{"formula": "gaseous Sn(OEt)", "case": "name: ethoxotin", "xc": "ωB97M-V//ωB97X-D3(BJ)", "ΔE_relax (cation, neutral geometry → cation geometry) [eV]": -0.34, "energy of the relaxed anion relative to the anion at the neutral geometry [eV]": -0.13}
{"formula": "gaseous TaCl4(OCH2CF3)", "case": "name: tetrachloro(2,2,2-trifluoroethoxo)tantalum", "xc": "ωB97M-V//ωB97X-D3(BJ)", "energy of the rearranged cation relative to the cation at the neutral geometry [eV]": -1.15, "energy of the relaxed anion relative to the anion at the neutral geometry [eV]": -0.83}
{"formula": "gaseous SiMe2(OtBu)", "case": "name: (tert-butoxo)dimethylsilicon", "xc": "ωB97M-V//ωB97X-D3(BJ)", "ΔE_relax (cation, neutral geometry → cation geometry) [eV]": -1.28, "energy of the relaxed anion relative to the anion at the neutral geometry [eV]": -0.61}
{"formula": "gaseous AlMe(CF3)", "case": "name: methyl(trifluoromethyl)aluminium", "xc": "ωB97M-V//ωB97X-D3(BJ)", "energy of the rearranged cation relative to the cation at the neutral geometry [eV]": -2.30, "energy of the relaxed anion relative to the anion at the neutral geometry [eV]": -0.39}
{"formula": "gaseous InMe2Cl", "case": "name: chlorodimethylindium", "xc": "ωB97M-V//ωB97X-D3(BJ)", "ΔE_relax (cation, neutral geometry → cation geometry) [eV]": -0.80}
{"formula": "gaseous OsH2", "case": "name: osmium dihydride", "xc": "ωB97M-V//ωB97X-D3(BJ)", "ΔE_relax (cation, neutral geometry → cation geometry) [eV]": -0.10, "energy of the relaxed anion relative to the anion at the neutral geometry [eV]": -0.60}
{"formula": "gaseous ZnEt2(OMe2)", "case": "name: (dimethyl ether)diethylzinc", "xc": "ωB97M-V//ωB97X-D3(BJ)", "ΔE_relax (cation, neutral geometry → cation geometry) [eV]": -0.74}
{"formula": "gaseous BH2Me", "case": "name: methylborane", "xc": "ωB97M-V//ωB97X-D3(BJ)", "ΔE_relax (cation, neutral geometry → cation geometry) [eV]": -0.95}
{"formula": "gaseous Cu(nacnac)(NH3)", "case": "name: ammine(N,N'-dimethyl-2,4-pentanediiminato)copper", "xc": "ωB97M-V//ωB97X-D3(BJ)", "ΔE_relax (cation, neutral geometry → cation geometry) [eV]": -0.11}
{"formula": "gaseous TiF2(NH2)", "case": "name: amidodifluorotitanium", "xc": "ωB97M-V//ωB97X-D3(BJ)", "ΔE_relax (cation, neutral geometry → cation geometry) [eV]": -0.32}
{"formula": "gaseous Ni(OMe)", "case": "name: methoxonickel", "xc": "ωB97M-V//ωB97X-D3(BJ)", "ΔE_relax (cation, neutral geometry → cation geometry) [eV]": -0.12}
{"formula": "gaseous Zn(nBu)", "case": "name: butylzinc", "xc": "ωB97M-V//ωB97X-D3(BJ)", "ΔE_relax (cation, neutral geometry → cation geometry) [eV]": -0.19, "energy of the relaxed anion relative to the anion at the neutral geometry [eV]": -0.04}
{"formula": "gaseous W(CO)2(NH3)", "case": "name: amminedicarbonyltungsten", "xc": "ωB97M-V//ωB97X-D3(BJ)", "ΔE_relax (cation, neutral geometry → cation geometry) [eV]": -0.30}
{"formula": "gaseous AlCl2(NHMe)", "case": "name: dichloro(methylamido)aluminium", "xc": "ωB97M-V//ωB97X-D3(BJ)", "ΔE_relax (cation, neutral geometry → cation geometry) [eV]": -0.49}
{"formula": "gaseous IrO2I", "case": "name: iododioxoiridium", "xc": "ωB97M-V//ωB97X-D3(BJ)", "ΔE_relax (cation, neutral geometry → cation geometry) [eV]": -0.04, "energy of the relaxed anion relative to the anion at the neutral geometry [eV]": -0.39}
{"formula": "gaseous GaMe3(C2H4)", "case": "name: (ethylene)trimethylgallium", "xc": "ωB97M-V//ωB97X-D3(BJ)", "ΔE_relax (cation, neutral geometry → cation geometry) [eV]": -1.03}